Task: estimate the r2SCAN shifted to the HSE06 gap + SOC result for RbTlGa2Cl8 (R-3).
Answer: static index of refraction (electronic only) 1.73, electronic dielectric constant 2.98, RI at 589 nm 1.76, long-wavelength Δn 0.020, birefringence at a wavelength of 589 nm 0.021 and Abbe's number 37

Q: What does r2SCAN give for WNbTa2B4 (Amm2, No. 38)?
A: The average volume per atom is 11.0 Å3/atom.

Q: What does r2SCAN give for Sr8InGa2 (Imm2)?
A: The average volume per atom is 39.2 Å3/atom.

Q: What does r2SCAN give for Ga4ZnIr3Ca2 (P-4m2, No. 115)?
A: The mean net atomic charge of Ca from Bader analysis is 1.43 e, the mean net atomic charge of Ir from Bader analysis is -1.43 e, the mean net atomic charge of Zn from Bader analysis is 0.13 e and the mean net atomic charge of Ga from Bader analysis is 0.32 e.